DFT-r2SCAN gives Sn₂Ni₃Li (100) [Pnnm] (no spin) a work function φ of 4.04 eV. r²SCAN+rVV10 gives AgCuPd₂ (103) [P4/mmm] a work function φ of 4.87 eV. DFT-r2SCAN predicts that Co₅Hf (100) [F4̄3m] has a work function φ of 4.48 eV. r²SCAN+rVV10 predicts that GaY₅Te₅ (010) [C2/m] has a work function φ of 4.02 eV. DFT-r2SCAN predicts that L21 SnMnNi₂ (111) has a work function φ of 3.83 eV. DFT-r2SCAN gives Re₅WHf₂Y (310) [Cmcm] a work function φ of 3.74 eV. DFT-r2SCAN gives Re₂NbTa₂ (110) [I4/mmm] a work function φ of 4.65 eV. DFT-r2SCAN gives Os₄Ta₃Li (100) [I4/mmm] a work function φ of 4.83 eV. DFT-r2SCAN gives Ga₅CoSc (102) [P4/mmm] (no spin) a work function φ of 4.36 eV. DFT-r2SCAN gives the (101) surface of PrNiGa [Pnma] (no spin) a work function φ of 2.57 eV. DFT-r2SCAN gives La₃CSb (100) [P4/mbm] a work function φ of 2.19 eV. r²SCAN+rVV10 predicts that Ga₄PdRh₂ (101) [P4/mmm] has a work function φ of 4.63 eV. DFT-r2SCAN gives BeRuTi₂ (114) [P4/mmm] a work function φ of 3.74 eV. DFT-PBEsol gives BiPd₇Mg₄ (001) [P4/nmm] a work function φ of 3.68 eV. DFT-r2SCAN gives the (010) surface of ZrGa2Si [Cmcm] a work function φ of 4.30 eV. r²SCAN+U predicts that Au₆Co₅CuO₁₂ (101̄0) [P3̄1m] has a work function φ of 5.36 eV. DFT-PBEsol predicts that Sn₅Mg₂Te₈ (101̄0) [P3̄m1] has a work function φ of 4.82 eV. DFT-r2SCAN gives Ni₂Ta₃Si (100) [Fd3̄m] (no spin) a work function φ of 4.80 eV. DFT-r2SCAN gives the (11-20) surface of nickeline (NiAs) [P63/mmc] (no spin) a work function φ of 4.96 eV. DFT-PBEsol predicts that the (01-12) surface of NiGaSn [R-3m] (no spin) has a work function φ of 4.46 eV. r²SCAN+rVV10 predicts that TiSi2-type TiGe₂ (100) has a work function φ of 4.67 eV. DFT-r2SCAN predicts that the (0001) surface of InTi4S8 [R-3m] has a work function φ of 4.58 eV. DFT-r2SCAN predicts that Ti₃HfBaN₅ (010) [Cmcm] has a work function φ of 1.79 eV. DFT-r2SCAN gives AgLa₆Sb₅ (131) [C2/m] a work function φ of 3.31 eV.